Simulation summary

Crystal; System; Method; Minimum Sn-Rh internuclear distance [angstrom]; Bader charge on the tin solute [e]; Solute-induced expansion normal to the boundary (relative to the clean boundary) [angstrom]
Sn at the Σ3 (112) symmetric tilt boundary with a [1-10] tilt axis in fcc rhodium; on Rh sites, solute coverage 1.41 atoms/nm²; r2SCAN; 2.65; 0.86; 0.06